## Pt₄Co intermetallic (space group I4/m)
PBEsol results
average volume per atom: 14 Å^3/atom